1. non-crystalline InGaZnO4 carrying 6.9 OH per nm² of surface, Cl atom (bonded to Zn of the surface; accepting an H bond from O) of reacted GaCl3 (split into Cl2Ga (on O) and Cl (on Zn)), coverage 0.86 per nm²: PBEsol ΔSCF on r2SCAN+rVV10 geometries (remark: its lab check passed, but had no case like this; one small patch, and a learned potential made the glass; the surface is metastable, as it has a lower form; other products may be lower) Cl 2p3/2 core ionization energy (relative to the vacuum level of the surface with no adsorbate, calibrated using one experimental peak) 203.09 eV
2. hydroxylated m-HfO2(-111) slab with 2.3 singly coordinated and 2.3 bridge-bonded OH groups per nm² of surface, Cl atom (bonded to Si, and to Hf of the surface; Cl-Si 2.26 Å, Cl-surface Hf 2.70 Å) of intact adsorbed SiCl4, coverage 0.76 per nm²: PBEsol ΔSCF on r2SCAN+rVV10 geometries (remark: its lab check passed, but had no case like this; at best metastable, as a reacted form is lower) Cl 2p3/2 core ionization energy (relative to the vacuum level of the surface with no adsorbate, calibrated using one experimental peak) 204.16 eV
3. bare Mo(110) slab, Cl atom (in BCl2; bonded to B, and to 2 Mo of the surface) of the adsorbed product of the step BCl3 → BCl2* + Cl*, coverage 0.89 per nm²: r2SCAN ΔSCF on r2SCAN+rVV10 geometries (remark: its lab check passed, but had no case like this; the product may have lower forms) Cl 2p3/2 core-electron binding energy (CEBE) from E_F on a scale anchored to one measured line 199.90 eV
4. pristine monoclinic ZrO2(-111), Cl atom (bonded to 2 Zr of the surface) of reacted SiHCl3 (split into Cl2HSi (on O and Zr) and Cl (on Zr)), coverage 0.75 per nm²: HSE06 ΔSCF on r2SCAN+rVV10 geometries (remark: its lab check passed, but had no case like this; other products may be lower) Cl 2p3/2 core ionization energy (relative to the vacuum level of the surface with no adsorbate, calibrated using one experimental peak) 203.35 eV
5. non-crystalline Al2O3 carrying 7.2 OH per nm² of surface, Cl atom (bonded to Si; accepting an H bond from O) of intact adsorbed SiH2Cl2, coverage 0.90 per nm²: r2SCAN ΔSCF on r2SCAN+rVV10 geometries (remark: its lab check passed, but had no case like this; one small patch, and a learned potential made the glass; the surface is metastable, as it has a lower form; a bond of the surface opens) Cl 2p3/2 core ionization energy (relative to the vacuum level of the surface with no adsorbate, calibrated using one experimental peak) 204.85 eV
6. bare Rh(111) slab, Cl atom (in Cl3Hf; bonded to Hf) of the adsorbed product of the step HfCl4 → HfCl3* + Cl*, coverage 1.01 per nm²: RPBE ΔSCF on r2SCAN+rVV10 geometries (remark: its lab check passed, but had no case like this; the product may have lower forms) Cl 2p3/2 core-electron binding energy (CEBE) from E_F on a scale anchored to one measured line 198.55 eV
7. H–Si(111) (one Si–H bond per top-layer atom), Cl atom (bonded to Si of the surface; one of 2 alike) of reacted Cl2 (split into 2 × Cl (on Si)), coverage 0.87 per nm²: PBEsol ΔSCF on r2SCAN+rVV10 geometries (remark: other products may be lower) Cl 2p3/2 core ionization energy (relative to the vacuum level of the surface with no adsorbate, calibrated using one experimental peak) 203.61 eV
8. bare Cu(111) slab, Cl atom (in Cl2OP; bonded to P, and to Cu of the surface) of reacted POCl3 (split into Cl2OP (on Cu) and Cl (on Cu)), coverage 1.14 per nm²: r2SCAN ΔSCF on r2SCAN+rVV10 geometries (remark: its lab check passed, but had no case like this; other products may be lower) Cl 2p3/2 core-electron binding energy (CEBE) from E_F on a scale anchored to one measured line 198.76 eV
9. bare RuAl(110), Cl atom (bonded to Mo) of intact adsorbed MoOCl4, coverage 1.00 per nm²: r2SCAN ΔSCF on r2SCAN+rVV10 geometries (remark: its lab check passed, but had no case like this; at best metastable, as a reacted form is lower; a charge-transfer final state, so the main line may lie higher) Cl 2p3/2 core-electron binding energy (CEBE) from E_F on a scale anchored to one measured line 197.68 eV
10. bare Pt(111), Cl atom (bonded to 3 Pt of the surface) of the adsorbed product of the step MoO2Cl2 → MoO2Cl* + Cl*, coverage 0.94 per nm²: PBEsol ΔSCF on r2SCAN+rVV10 geometries (remark: its lab check passed, but had no case like this; the program warned about the relaxation's electronic state; the product may have lower forms) Cl 2p3/2 core-electron binding energy (CEBE) from E_F on a scale anchored to one measured line 198.54 eV
11. α-cristobalite SiO2(101) surface with 4.9 single silanol groups per nm², Cl atom (in AlClHO; bonded to Al) of the adsorbed product of the step O-AlCl2* + H2O → O-AlCl(OH)* + HCl (earlier: AlCl3 monomer binds at O-H and loses Cl as HCl), coverage 0.61 per nm²: PBEsol ΔSCF on r2SCAN+rVV10 geometries (remark: its lab check passed, but had no case like this; the product may have lower forms) Cl 2p3/2 core ionization energy (relative to the vacuum level of the surface with no adsorbate, calibrated using one experimental peak) 205.15 eV
12. bare Co(0001) slab, Cl atom (in Cl2MoO; bonded to Mo, and to Co of the surface) of the adsorbed product of the step MoO2Cl2 → MoOCl2* + O*, coverage 1.19 per nm²: RPBE ΔSCF on r2SCAN+rVV10 geometries (remark: its lab check passed, but had no case like this; the product may have lower forms) Cl 2p3/2 core-electron binding energy (CEBE) from E_F on a scale anchored to one measured line 198.78 eV
13. (2×2)-O_hcp/Ru(0001) at θ_O = 0.25, Cl atom (bonded to 3 Ru of the surface) of adsorbed atomic Cl, coverage 0.99 per nm²: r2SCAN ΔSCF on r2SCAN+rVV10 geometries Cl 2p3/2 core-electron binding energy (CEBE) from E_F on a scale anchored to one measured line 198.69 eV
14. bare TiN(100), Cl atom (bonded to Ti of the surface) of reacted ClF3 (split into Cl (on Ti) and 3 × F (on Ti)), coverage 0.86 per nm²: PBEsol ΔSCF on r2SCAN+rVV10 geometries (remark: its lab check passed, but had no case like this; other products may be lower) Cl 2p3/2 core-electron binding energy (CEBE) from E_F on a scale anchored to one measured line 197.91 eV
15. clean anatase TiO2(101), Cl atom (bonded to Ti of the surface) of reacted MoOCl4 (split into Cl3MoO (on O and Ti) and Cl (on Ti)), coverage 0.86 per nm²: r2SCAN ΔSCF on r2SCAN+rVV10 geometries (remark: its lab check passed, but had no case like this; other products may be lower) Cl 2p3/2 core ionization energy (relative to the vacuum level of the surface with no adsorbate, calibrated using one experimental peak) 203.16 eV
16. bare Ir(111), Cl atom (in Cl3OW; bonded to W, and to Ir of the surface; Cl-W 2.48 Å, Cl-surface Ir 2.43 Å) of reacted WOCl4 (split into Cl3OW (on Ir) and Cl (on Ir)), coverage 0.98 per nm²: r2SCAN ΔSCF on r2SCAN+rVV10 geometries (remark: its lab check passed, but had no case like this; other products may be lower) Cl 2p3/2 core-electron binding energy (CEBE) from E_F on a scale anchored to one measured line 198.43 eV
17. bare Ge(100), with buckled dimers (p(2×2)), Cl atom (bonded to Ge of the surface) of the adsorbed product of the step HfCl4 → HfCl3* + Cl*, coverage 0.78 per nm²: r2SCAN ΔSCF on r2SCAN+rVV10 geometries (remark: its lab check passed, but had no case like this; the product may have lower forms) Cl 2p3/2 core ionization energy (relative to the vacuum level of the surface with no adsorbate, calibrated using one experimental peak) 202.93 eV
18. β-Si3N4 (10-10) with surface densities of 4.5 nm⁻² for NH2 and 4.5 nm⁻² for NH, Cl atom (in Cl3Hf; bonded to Hf) of the adsorbed product of the step N-H* + HfCl4 → N-HfCl3* + HCl, coverage 0.76 per nm²: PBEsol ΔSCF on r2SCAN+rVV10 geometries (remark: its lab check passed, but had no case like this; the product may have lower forms) Cl 2p3/2 core ionization energy (relative to the vacuum level of the surface with no adsorbate, calibrated using one experimental peak) 203.78 eV
19. clean CoSi2(111) with the surface stacking sequence Si/Co/Si, Cl atom (bonded to Si; one of 2 alike) of intact adsorbed SiCl2, coverage 0.91 per nm²: RPBE ΔSCF on r2SCAN+rVV10 geometries (remark: its lab check passed, but had no case like this) Cl 2p3/2 core-electron binding energy (CEBE) from E_F on a scale anchored to one measured line 198.95 eV
20. clean rutile-SnO2(110) slab, Cl atom (bonded to Sn of the surface) of the adsorbed product of the step MoO2Cl2 → MoO2Cl* + Cl*, coverage 0.78 per nm²: PBEsol ΔSCF on r2SCAN+rVV10 geometries (remark: its lab check passed, but had no case like this; the product may have lower forms) Cl 2p3/2 core ionization energy (relative to the vacuum level of the surface with no adsorbate, calibrated using one experimental peak) 204.07 eV
21. pristine (001) facet of C54-type TiSi2, Cl atom (bonded to Si, and to Ti of the surface) of intact adsorbed SiMe3Cl, coverage 0.64 per nm²: PBEsol ΔSCF on r2SCAN+rVV10 geometries (remark: its lab check passed, but had no case like this; the thin slab distorts; the surface is metastable, as it has a lower form; at best metastable, as a reacted form is lower) Cl 2p3/2 core-electron binding energy (CEBE) from E_F on a scale anchored to one measured line 200.65 eV
22. AlN(10-10), with one OH on each top Al and one H on each top N, Cl atom (no bond to the surface; accepting an H bond from N, accepting 2 H bonds from O) of reacted SiCl4 (split into Cl3Si (on O) and Cl (with no bond to the surface)), coverage 1.08 per nm²: HSE06 ΔSCF on r2SCAN+rVV10 geometries (remark: its lab check passed, but had no case like this; the surface is metastable, as it has a lower form; other products may be lower) Cl 2p3/2 core ionization energy (relative to the vacuum level of the surface with no adsorbate, calibrated using one experimental peak) 202.21 eV
23. Si0.5Ge0.5(100) slab with one Si-bound OH and one Ge-bound H per dimer, alternating between the two sides of the row, Cl atom (in Cl2HMoO2; bonded to Mo; accepting an H bond from O; one of 2 alike) of reacted MoO2Cl2 (split into Cl2MoO (on Ge and H) and O (on Ge and Si)), coverage 0.82 per nm²: PBEsol ΔSCF on r2SCAN+rVV10 geometries (remark: its lab check passed, but had no case like this; one random arrangement of the alloy; other products may be lower) Cl 2p3/2 core ionization energy (relative to the vacuum level of the surface with no adsorbate, calibrated using one experimental peak) 202.58 eV
24. bare β-Ga2O3(010), Cl atom (bonded to 2 Ga of the surface) of the adsorbed product of the step MoO2Cl2 → MoO2Cl* + Cl*, coverage 0.73 per nm²: PBEsol ΔSCF on r2SCAN+rVV10 geometries (remark: its lab check passed, but had no case like this; the surface is metastable, as it has a lower form; the product may have lower forms) Cl 2p3/2 core ionization energy (relative to the vacuum level of the surface with no adsorbate, calibrated using one experimental peak) 205.41 eV